Computed values

| Crystal | Symmetry | Theory | E_f [eV/atom] |
|---|---|---|---|
| triclinic BiMoSbSe₅ | No. 2 | r2SCAN+rVV10 | -0.47 |
| monoclinic ScMnInBi₃ | No. 12 | r2SCAN+rVV10 | -0.13 |
| MgRu2Se5 | Pmn21 | r2SCAN+rVV10 | -0.72 |
| orthorhombic Ba₂GaGe₂ | No. 63 | r2SCAN | -0.65 |